Formula  Symmetry  System  Functional  Remark  Result
β-GaS  P63/mmc  -  PBEsol+D3  -  hole effective mass mh* harmonically averaged over directions 0.387 m0
Cs2SnBr2I4  I4/mmm  -  revPBE  doubtful  hole effective mass mh* harmonically averaged over directions 0.947 m0
Al3PAs2  Imm2  -  GGA-PBE  -  hole effective mass mh* harmonically averaged over directions 0.268 m0; polycrystalline shear modulus in the Voigt-Reuss-Hill approximation 42.19 GPa; isotropic Young's modulus in the Voigt–Reuss–Hill (VRH) scheme 106.0 GPa
InGa3Se4  P21/m  -  r2SCAN+D3(BJ)  -  hole effective mass mh* harmonically averaged over directions 0.295 m0
Ga2AlInO6  R3  -  LDA  -  hole effective mass mh* harmonically averaged over directions 1.652 m0
SnGeSi6O16  C2  -  GGA-PBEsol  doubtful  hole effective mass mh* harmonically averaged over directions 3.402 m0
LiGaAsI  R3m  -  PBE+D3  -  hole effective mass mh* harmonically averaged over directions 0.156 m0
GaSe  C2/m  isolated sheet, 1 layer  r²SCAN  -  hole effective mass mh* harmonically averaged over directions 0.889 m0
Cs3La2LuS6  C2/m  -  PBE+D3(BJ)  -  hole effective mass mh* harmonically averaged over directions 0.638 m0
In2Al2P3As  Amm2  -  r²SCAN  -  hole effective mass mh* harmonically averaged over directions 0.265 m0; highest zone-center phonon frequency of the computed cell 411.8 cm-1
ScGa3O6  R3  -  GGA-PBEsol  doubtful  hole effective mass mh* harmonically averaged over directions 2.124 m0
YInAl10N12  P-1  -  BLYP  doubtful  hole effective mass mh* harmonically averaged over directions 0.908 m0